Formula & Symmetry & System & Theory & Interchain binding energy (HSE06, no dispersion correction) [meV/Å] \\
\hline
SiTe$_{2}$ & Ibam & scheme: MBD, parts: chains & the tool for HSE06 with many-body dispersion & -8 \\